Calculated properties

transition-state theory on rev-vdW-DF2//r²SCAN+rVV10 predicts that the reaction O-H* + Ir(MeCp)(chd) → O-Ir(chd)* + MeCpH (first ligand exchange; chd = 1,3-cyclohexadiene) on alpha-cristobalite SiO2 (101) surface, single silanol coverage 4.9 /nm² (periodic surface cell, 1.63 nm²) (remark: r2SCAN+rVV10 missed its lab check on barriers; the products lie above the transition state) has a log k (base 10, s⁻¹) referenced to the adsorbed state, T = 100 °C of -5.7, a log k (base 10, s⁻¹) referenced to the adsorbed state, T = 200 °C of -1.9, a log k (base 10, s⁻¹) referenced to the adsorbed state, T = 300 °C of 0.5 and a log k (base 10, s⁻¹) referenced to the adsorbed state, T = 400 °C of 2.3.
transition-state theory on rev-vdW-DF2//r²SCAN+rVV10 predicts that the reaction Cl* + H* → HCl(g) (recombinative desorption) at two neighbouring top atoms (Si-Cl and Ge-H) on otherwise H-terminated Si(111) (periodic surface cell, 1.15 nm²) (remark: r2SCAN+rVV10 missed its lab check on barriers; a state with two lone dangling bonds may have a lower, spin-polarized form; the products lie above the transition state; the saddle may be that of another motion) has a log10 of the rate constant in s⁻¹ at 400 °C of -3.6, a log10 of the rate constant in s⁻¹ at 600 °C of 0.5, a log10 of the rate constant in s⁻¹ at 800 °C of 3.1 and a log10 of the rate constant in s⁻¹ at 1000 °C of 4.9.
transition-state theory on RPBE//r²SCAN+rVV10 predicts that the reaction CH3* → CH2* + H* (decomposition of an adsorbed fragment; the group's H moves to a surface Si atom that is two bonds from its site) at two neighbouring top atoms (Si-CH3 and bare Si) on otherwise H-passivated 4H-SiC(0001) (periodic surface cell, 0.98 nm²) (remark: r2SCAN+rVV10 missed its lab check on barriers) has a log10 of the rate constant in s⁻¹ at 1100 °C of 8.4, a log10 of the rate constant in s⁻¹ at 1350 °C of 9.1 and a log10 of the rate constant in s⁻¹ at 1600 °C of 9.6.
transition-state theory on HSE06-D3(BJ)//r²SCAN+rVV10 with a ωB97M-V cluster correction gives the reaction AlCl3(g) → AlCl2* + Cl* (dissociative adsorption) at the two atoms of one dimer (bare Si and bare Si) on otherwise hydrogen-terminated Si(001)-2×1 surface (slab area 2.36 nm² per cell) (remark: r2SCAN+rVV10 missed its lab check on barriers; the saddle may be that of another motion) a decadic logarithm of the unimolecular rate constant (s⁻¹) for reaction of the adsorbed complex at 400 °C of 11.3, a decadic logarithm of the unimolecular rate constant (s⁻¹) for reaction of the adsorbed complex at 600 °C of 11.6, a decadic logarithm of the unimolecular rate constant (s⁻¹) for reaction of the adsorbed complex at 800 °C of 11.8 and a decadic logarithm of the unimolecular rate constant (s⁻¹) for reaction of the adsorbed complex at 1000 °C of 11.9.
transition-state theory on rev-vdW-DF2//r²SCAN+rVV10 predicts that the etch step *RhF2 + *F → RhF3(g) (the Rh is an adatom, and takes F from the terrace) on Rh(111) with 9.1 F per nm² on its terrace (0.99 nm² cell) (remark: not checked against measurements; a higher saddle may lie on the way; its electronic state is in doubt; r2SCAN+rVV10's magnetism here may be an artefact; the products lie above the transition state) has a log10 of the rate constant for crossing the barrier (in s⁻¹) at 25 °C of 10.7, a log10 of the rate constant for crossing the barrier (in s⁻¹) at 250 °C of 11.4 and a log10 of the rate constant for crossing the barrier (in s⁻¹) at 600 °C of 11.8.
transition-state theory on r²SCAN+rVV10 gives the reaction Sn (adatom) + Ge (top layer) → Sn (top layer) + Ge (adatom) (an adatom's exchange into the top layer) on clean Si(001)-(2×1) with its surface layer replaced by Ge (periodic surface cell, 2.36 nm²) (remark: not checked against measurements; a spin crossing wasn't calculated; its electronic state is in doubt) a log10 of the rate constant in s⁻¹ at 400 °C of 5.1, a log10 of the rate constant in s⁻¹ at 600 °C of 6.9, a log10 of the rate constant in s⁻¹ at 800 °C of 8.0 and a log10 of the rate constant in s⁻¹ at 1000 °C of 8.8.
transition-state theory on HSE06-D3(BJ)//r²SCAN+rVV10 with a CCSD(T) cluster correction predicts that the etch step (*Ge)(*GeH)2GeH + HF(g) + H2O(g) → (*Ge)(*GeH)2GeF + H2(g) + H2O(g) (HF replacing H, with H2O as the proton's relay) on Ge(110), with one H on each top Ge atom (1.36 nm² cell) (remark: r2SCAN+rVV10 missed its lab check on barriers) has a decadic logarithm of the barrier-crossing rate constant in s⁻¹ from the adsorbed state at 25 °C of -21.2, a decadic logarithm of the barrier-crossing rate constant in s⁻¹ from the adsorbed state at 250 °C of -7.5 and a decadic logarithm of the barrier-crossing rate constant in s⁻¹ from the adsorbed state at 600 °C of -0.2.
transition-state theory on RPBE//r²SCAN+rVV10 gives the etch step *TaOF2 + *F → TaOF3(g) (the Ta is an adatom, and takes F from the terrace) on Ta(110) with 3.3×10¹⁴ cm⁻² F adsorbed on the terrace (1.23 nm^2 surface supercell) (remark: not checked against measurements; its electronic state is in doubt; the products lie above the transition state) a log10 of the rate constant for crossing the barrier (in s⁻¹) at 25 °C of 1.2, a log10 of the rate constant for crossing the barrier (in s⁻¹) at 250 °C of 6.3 and a log10 of the rate constant for crossing the barrier (in s⁻¹) at 600 °C of 9.0.